heterostructure of monolayer PtSe2 on polar monolayer CuBiP2Se6, PtSe2 on the polar layer's Cu-free face, √3×√3 on 1×1 cells twisted by 30°, polar layer strained to fit with its dipole pointing away from the interface
functional: optB86b-vdW
remark: not checked against measurements
conduction band offset (PtSe2's edge minus the polar layer's): 0.098 eV
conduction band edge of PtSe2 relative to the vacuum below the polar layer: -4.114 eV